Computed values

With r2SCAN, we obtain for the (010) Zr₃CN₂ surface (Immm) (film thickness 9.2 Å) a work function Φ of 2.32 eV.